cubic CrSbSe (P2<sub>1</sub>3), 121Sb Mössbauer effect | DFT (r2SCAN) | Sb IS vs. InSb: -0.71 mm/s | eQV_zz(Sb): -24.15 mm/s | V<sub>zz</sub>(Sb): 55.1 ×10²¹ V/m² | EFG asymmetry (Sb): 0.00
triclinic RbSbH<sub>2</sub>Br<sub>8</sub> (P-1), 121Sb Mössbauer effect | r2SCAN+rVV10 | Sb IS vs. InSb: 2.74 mm/s | eQV_zz(Sb): -1.19 mm/s | V<sub>zz</sub>(Sb): 2.72 ×10²¹ V/m² | EFG asymmetry (Sb): 0.52
cubic Na<sub>3</sub>SbS<sub>4</sub>, 121Sb Mössbauer effect | DFT (r2SCAN) | Sb IS vs. InSb: 2.68 mm/s | eQV_zz(Sb): 0.00 mm/s
VSnSb (Fddd), 121Sb Mössbauer spectrum | DFT (r2SCAN) | Sb IS vs. InSb: -0.54 mm/s | eQV_zz(Sb): 10.04 mm/s | V<sub>zz</sub>(Sb): -22.9 ×10²¹ V/m² | EFG asymmetry (Sb): 0.38
cubic Rh<sub>7</sub>Sb (Fm-3m), 121Sb Mössbauer effect | DFT (r2SCAN) | Sb IS vs. InSb: 2.27 mm/s | eQV_zz(Sb): 0.00 mm/s
trigonal GaBa<sub>3</sub>Sb<sub>2</sub>O<sub>9</sub> (P-3m1), 121Sb Mössbauer effect | DFT (r2SCAN) | Sb IS vs. InSb: 2.52 mm/s | eQV_zz(Sb): 0.11 mm/s | V<sub>zz</sub>(Sb): -0.25 ×10²¹ V/m² | EFG asymmetry (Sb): 0.00
orthorhombic Ga<sub>2</sub>Y<sub>5</sub>Sb<sub>2</sub> (Cmce), 121Sb Mössbauer effect | r2SCAN+rVV10 | Sb IS vs. InSb: 1.52 mm/s | eQV_zz(Sb): -0.83 mm/s | V<sub>zz</sub>(Sb): 1.90 ×10²¹ V/m² | EFG asymmetry (Sb): 0.72
monoclinic ZnTi<sub>8</sub>Sb<sub>2</sub> (C2/m), 121Sb Mössbauer effect | DFT (r2SCAN) | Sb IS vs. InSb: 1.92 mm/s | eQV_zz(Sb): -2.68 mm/s | V<sub>zz</sub>(Sb): 6.11 ×10²¹ V/m² | EFG asymmetry (Sb): 0.27
monoclinic AlSbTe<sub>3</sub> (P2<sub>1</sub>/m), 121Sb Mössbauer effect | r2SCAN+rVV10 | Sb IS vs. InSb: -6.36 mm/s | eQV_zz(Sb): -2.17 mm/s | V<sub>zz</sub>(Sb): 4.95 ×10²¹ V/m² | EFG asymmetry (Sb): 0.23
monoclinic Rh<sub>2</sub>Ba<sub>2</sub>Sb (C2/c), 121Sb Mössbauer effect | r2SCAN+rVV10 | Sb IS vs. InSb: 1.49 mm/s | eQV_zz(Sb): 0.86 mm/s | V<sub>zz</sub>(Sb): -1.97 ×10²¹ V/m² | EFG asymmetry (Sb): 0.60
monoclinic AuSbTe (C2/c), 121Sb Mössbauer effect | r2SCAN+rVV10 | Sb IS vs. InSb: -2.90 mm/s | eQV_zz(Sb): 6.36 mm/s | V<sub>zz</sub>(Sb): 14.5 ×10²¹ V/m² | EFG asymmetry (Sb): 0.99
monoclinic Sn<sub>3</sub>HgSbAs (P2<sub>1</sub>/m), 121Sb Mössbauer effect | r2SCAN+rVV10 | Sb IS vs. InSb: -1.84 mm/s | eQV_zz(Sb): -2.64 mm/s | V<sub>zz</sub>(Sb): 6.03 ×10²¹ V/m² | EFG asymmetry (Sb): 0.96